DFT results

crystal & symmetry & system & method & remark & static relative permittivity \\
\hline
NaO$_{2}$Cl & C2/c, No. 15 & -0.5% strain applied along the [001] axis & DFT (PBEsol) & - & 4.8 \\
Ca2SnSe2S & Imm2 & +1.5% biaxial strain in the (001) plane & DFT (PBEsol) & - & 51.5 \\
ordered Ba$_{0.5}$Sr$_{0.5}$AlGaO$_{4}$ & P$\bar{3}$, No. 147 & +1% biaxial strain in (0001), no Poisson relaxation & r2SCAN meta-GGA & - & 15.8 \\
Sc$_{7}$YSr$_{4}$O$_{16}$ & Pm, No. 6 & 8 GPa & DFT (PBEsol) & - & 17.4 \\
rubidium hexachlorotitanate (Rb$_{2}$TiCl$_{6}$) & R$\bar{3}$, No. 148 & using the Rb$_{2}$ZrCl$_{6}$ cell parameters & r2SCAN meta-GGA & - & 7.9 \\
TiNa$_{2}$TeO$_{6}$ & R$\bar{3}$, No. 148 & - & DFT (PBEsol) & - & 44.1 \\
ordered Cd$_{0.5}$Hg$_{0.25}$Zn$_{0.25}$S & P$\bar{4}$m2, No. 115 & - & DFT (PBEsol) & doubtful & 12.7 \\
TiPbF$_{6}$ & Fm$\bar{3}$m, No. 225 & +1.5% strain applied along the [001] axis & DFT (PBEsol) & - & 15.3 \\
ordered SrCaMgAs$_{0.5}$P$_{1.5}$ & Cm, No. 8 & - & DFT (PBEsol) & doubtful & 17.0 \\
LaCaNS & R3m, No. 160 & - & DFT (PBEsol) & - & 22.1 \\
ordered LaHf$_{0.5}$Zr$_{0.5}$NO$_{2}$ & C2, No. 5 & - & DFT (PBEsol) & - & 46.6 \\
SnTiO$_{4}$ & I4$_{1}$md, No. 109 & - & r2SCAN+D3(BJ)-ATM & - & 82.7 \\
Cs2BaCd2Se4 & C2/m & +1.2% uniaxial strain along [100] & DFT (PBEsol) & - & 10.9 \\
SnIrHfLi & F$\bar{4}$3m, No. 216 & - & r2SCAN meta-GGA & - & 25.4 \\
LiAsF6 & Fm-3m & - & DFT (PBEsol) & - & 6.2 \\
InNa$_{5}$O$_{4}$ & C2/m, No. 12 & - & DFT (PBEsol) & doubtful & 6.7 \\